Simulation summary

zinc-blende GaAs (F-43m), C on As's site next to Si on Ga's site, charge 0, atom: Ga with 1 C at 2.10 Å and 3 As at 2.50 to 2.53 Å, 2.1 Å from the defect / r2SCAN ΔSCF (remark: such values missed their lab check, which had only other elements; one k-point can split like atoms by about 0.3 eV) / change in gallium 2p binding energy from its perfect-crystal value: 0.03 eV / initial-state term of ΔE_B(Ga 2p) (defective minus perfect crystal): -0.04 eV / final-state contribution to the Ga 2p core-level shift relative to the perfect crystal: 0.07 eV
4H-SiC(0001) with 1 ML of H atop the surface Si atoms, band of the rock of CH3 bonded to N (mixed with the antisymmetric deformation of CH3 bonded to N; the highest in wavenumber of 3 such; 3 modes per cell) at the reacting site after the step Si-H* + Hf(NMe2)4 → Si-Hf(NMe2)3* + HNMe2, 1.0 nm² per periodic cell / rev-vdW-DF2 (remark: not checked against measurements; the product may have lower forms) / absolute IR intensity A per cell (E-field perpendicular to the surface): 5.3 km/mol
gas-phase reaction CoCp2 + SiF(OSiH3)3 → CoCpF + Si(OSiH3)3(cyclo[CHCHCHCHCH]), second reactant: a molecular model of a fluoride; surface modeled: silica / PBE0-D3(BJ)//ωB97X-D3(BJ) (remark: not checked against measurements; the saddle lies below the separated products) / ΔH_act at 298 K (quartet PES, separated reactants as zero): 128.4 kJ/mol
rutile SnO2 (P42/mnm, tetragonal), defect pair of an In dopant on a Sn site and a Sb dopant on a Sn site, ground-state structure at each charge state q / HSEsol (remark: not checked against measurements) / transition level ε(+/0) measured from the VBM: 0.18 eV / d(E_T − E_V)/dp, +1/0 level: -6 meV/GPa / pressure derivative of the (+1/0) level depth below the conduction-band minimum: 59 meV/GPa
wurtzite ZnO, diffusion of the Be_Zn-V_Zn complex, path: the lowest for long-range travel, charge -2 / r²SCAN (remark: a rival form or path lies close; not checked against measurements) / diffusion barrier at -1.5% volume change under isotropic (hydrostatic) strain: 1.762 eV / diffusion barrier at +1.5% volume change under isotropic (hydrostatic) strain: 1.551 eV / hopping barrier for (001) biaxial strain of -2%: 1.822 eV / hopping barrier for (001) biaxial strain of +2%: 1.433 eV / minimum hopping barrier among orientations at ε = -1% under uniaxial stress σ ∥ [100]: 1.684 eV / minimum hopping barrier among orientations at ε = +1% under uniaxial stress σ ∥ [100]: 1.637 eV
clean monoclinic ZrO2(-111) surface, Br atom (in Br3Si; bonded to Si; one of 2 alike) of reacted SiBr4 (split into Br3Si (on O and Zr) and Br (on Zr)), areal coverage of 0.75 per square nanometer / HSE06 ΔSCF on r2SCAN+rVV10 geometries (remark: not checked against measurements; other products may be lower) / Br 3d5/2 binding energy shift relative to Br bonded to Si in gas-phase SiBr4: -0.75 eV
amorphous Al2O3 with 7.2 OH per nm², surface O atom (bonded to 3 Al, and to Mg of the adsorbate; 2.6 Å below the adsorbate-free surface's top heavy atom; one of 2 alike) beside adsorbed MgCp2 (with a ligand detached from its metal), coverage 0.90 per nm² / r2SCAN on r2SCAN+rVV10 geometries (remark: one small patch, and a learned potential made the glass; the surface is metastable, as it has a lower form; partly dissociated, with a bond stretched by over 18%; a bond of the surface opens) / Q_Bader of O (ground state): -1.67 e / Bader charge of O with the core hole (hole charge included): -0.96 e / initial-state O 1s CLS range over like atoms (max − min): 0.10 eV
rhombohedral LaAlO3 (R-3c), P on La's site / HSE (remark: a further charge may be stable) / most positive thermodynamically stable charge state: 2 e / lowest thermodynamically stable charge state: 0.00 e
P21/c monoclinic phase of Hf0.75Zr0.25O2 with Ca dopants at 6.25% of cation sites and charge-neutralizing O vacancies at 3.12% of sites, σ = 0, single SQS configuration, Hf23Zr7Ca2O62 / HSE / ⟨ε^S⟩, static relative permittivity: 17.2 / minimum principal value of the static relative permittivity tensor at fixed strain: 14.9 / second-largest principal static permittivity at constant strain: 18.0 / highest principal static k value at fixed strain: 18.8
hydroxylated (101) face of α-cristobalite SiO2 with 4.9 OH nm⁻² present as single silanols, band of the Si-O stretch of OH bonded to Si (mixed with the motion of the slab's own bonds; 2 modes per cell) at the reacting site after the step O-HfCl3* + tBuOH → O-HfCl2(OtBu)* + HCl (earlier: HfCl4 binds at O-H and loses Cl as HCl), 1.6 nm² per periodic cell / GGA-PBEsol (remark: not checked against measurements; the product may have lower forms; rough, from few k-points) / IR intensity per cell summed over both in-plane directions: 260 km/mol
AlHCl2* → AlCl2* + H* step on the (101) face of Al/Cu-terminated θ-CuAl2 / harmonic transition-state theory on r2SCAN+rVV10//rev-vdW-DF2 (remark: the same calculation in rev-vdW-DF2 missed its lab check on barriers) / lg(k_fwd/s⁻¹) at 200 °C: 13.0 / lg(k_fwd/s⁻¹) at 300 °C: 13.1 / lg(k_fwd/s⁻¹) at 400 °C: 13.1 / log10 k_b (s⁻¹ per site, unit coverages) at 300 °C: 9.9 / log10 of the reaction probability per incident gas molecule at 300 °C: 0.0
(110) face of tungsten, initially clean, with 7.1 Cl per nm² added, one impact of a neutral 25 eV Ar atom, normal incidence, b(Cl) = 1.48 Å and b(W) = 0.57 Å, with Cl 1.9 Å above the top and W at it, T_s = 0 K / r2SCAN molecular dynamics (remark: one trajectory, not a mean) / max. Ar depth relative to the highest host atom (positive below, negative above): -1.40 Å / smallest projectile–Cl internuclear distance during the collision: 1.93 Å / smallest projectile–W internuclear distance during the collision: 1.87 Å / max. recoil KE of any W slab atom: 2.47 eV / max. recoil KE of any Cl slab atom: 5.05 eV
substitutional Ru on the Ta site 3.3 Å below the N-terminated ε-TaN(10-11) surface / rev-vdW-DF2 (remark: this method missed its lab check on pure metals) / ΔE_sub (Ru from Ru(s), Ta to Ta(s)): 3.00 eV
beta-Ga2O3, defect pair of an Al dopant on a Ga site and a Mg dopant on a Ga site, charge 0, spin 1/2, on the Ga site with 6 O at a mean 2.00 Å and the Ga site with 6 O at a mean 2.00 Å, about C1 symmetry, nucleus: Mg with 6 O at 1.97 to 2.17 Å, part of the defect, 2.17 Å from the atom with the most spin / DD-PBE0 on HSE06 geometries (remark: the isotropic part lacks core polarization) / isotropic part of the ²⁵Mg hyperfine tensor: 1.77 MHz / b(²⁵Mg) = (A∥ − a)/2: -0.27 MHz
SiO2/4H-SiC stack with (0001) and (000-1) interfaces (model 4), C atom (bonded to 1 C at 1.64 Å and 3 Si at 1.90 to 1.92 Å; 3.2 Å from the defect's centre; 1.3 Å into the 4H-SiC from the interface at the Si face (0001) of 4H-SiC) at a regular C-C bond with added 2 H (charge +2; 0.1 Å into the 4H-SiC from the interface at the Si face (0001) of 4H-SiC) in a stack / HSE (remark: one small model of the interface; a bond of the stack has broken; the named bond stays whole, and another breaks) / q_IAO(C) in the ground state: -0.80 e
wurtzite AlN, defect pair of a C dopant on a N site and a Ca dopant on an Al site, defect charge +4, C1 point symmetry / r²SCAN / bond length r(C–N) in the defect centre: 1.170 Å / total spin magnetic moment: 0 μ_B